Simulation summary

With r²SCAN, we obtain for Ca substituting for La (next to 8 La, 2 Ru and 2 Sn) in La4RuSn (space group C2/c) (1 in 16) (remark: doubtful: the cells may differ in a second way, such as a distortion that only some of them made, so their differences needn't come from the stated change) a ΔE_sub of 0.12 eV.
With HSE, we obtain for In substituting for Sn (InSn) in trigonal YNiSn (space group P31m, #157) (1 in every 9 substituted) a ΔE_sub of 0.49 eV.